Calculated properties

r2SCAN meta-GGA gives the (10-14) facet of rhombohedral RbYbO2 (R-3m, rhombohedral) (O-terminated, with RbYb beneath) a local magnetic moment of the topmost Yb atoms of 0.88 μ_B.
r2SCAN+U predicts that the (001) surface of CaCrP2O7 (P-1) (ending in CaO over O) has a local magnetic moment of the topmost Cr atoms of 3.12 μ_B.
r2SCAN meta-GGA gives the (11-1) facet of monoclinic FeTi4S8 (C2/m, monoclinic) (terminated by 2 S, with 2 Ti beneath) a local magnetic moment of the topmost Fe atoms of 3.35 μ_B.
r2SCAN+U gives the (101) surface of CrMoO4F (P4/nmm) (ending in half a plane of O over half a plane of F, half a plane of O and Mo) a local magnetic moment of the topmost Cr atoms of 2.27 μ_B.